Simulation summary

cubic strontium nickel tungstate [Fm-3m, #225]
functional: r²SCAN
density: 6.936 g/cm³
mean distance to the nearest neighbour: 2.105 Å
lattice constant a: 7.894 Å
mean distance from the Ni site to its 6 nearest neighbours: 2.028 Å
experimental value: Sr2NiWO6 (tetragonal double perovskite, I4/m): density = 6.97 g/cm³ (powder, nanostructure, 292 K, X-ray density, nanocrystalline, 49 nm crystallites, XRD Rietveld refinement)

C7H5Cl2NO2 [P-1, #2]
functional: r2SCAN+D3(BJ)
density: 1.782 g/cm³
mean distance to the nearest neighbour: 1.219 Å
lattice constant a: 3.710 Å
lattice constant b: 8.239 Å
lattice constant c: 13.37 Å
mean distance from the Cl site to its first shell of neighbours: 1.730 Å

Co2Si [P63/mmc]
functional: r²SCAN
density: 7.813 g/cm³
mean distance to the nearest neighbour: 2.287 Å
lattice constant a: 3.851 Å
lattice constant c: 4.829 Å
mean distance from the Co site to its first shell of neighbours: 2.463 Å
experimental value: Co2Si (Pnma): density = 7.28 g/cm³ (273 K)

CrFe2Cu [I4/mmm]
functional: GGA-PBEsol
remark: doubtful
density: 8.595 g/cm³
mean distance to the nearest neighbour: 2.491 Å
lattice constant a: 3.539 Å
lattice constant c: 7.011 Å
mean distance from the Cu site to its 12 nearest neighbours: 2.495 Å

TiMnFePt [F-43m, #216], (001) in-plane biaxial strain of +1.5%
functional: GGA-PBEsol
density: 10.85 g/cm³
mean distance to the nearest neighbour: 2.601 Å
shortest distance from Pt to its first shell of neighbours: 2.601 Å
longest distance from Pt to its first shell of neighbours: 2.601 Å
strain normal to the (001) plane: -2.013 %

Pd5Mn2Sb [I4/mmm, #139]
functional: GGA-PBEsol
remark: not the ground state
density: 10.52 g/cm³
mean distance to the nearest neighbour: 2.695 Å
lattice constant a: 4.018 Å
lattice constant c: 14.93 Å
mean distance from the Mn site to its 12 nearest neighbours: 2.715 Å

Na3Eu3Sb2Bi [P-62m, #189]
functional: GGA-PBEsol
density: 6.112 g/cm³
mean distance to the nearest neighbour: 3.185 Å
lattice constant a: 8.001 Å
lattice constant c: 4.790 Å
mean distance from the Eu site to its 15 nearest neighbours: 3.721 Å

TiNi4Si5 [P4/mmm, #123]
functional: GGA-PBEsol
density: 6.062 g/cm³
mean distance to the nearest neighbour: 2.467 Å
lattice constant a: 2.661 Å
lattice constant c: 16.37 Å
mean distance from the Si site to its first shell of neighbours: 2.448 Å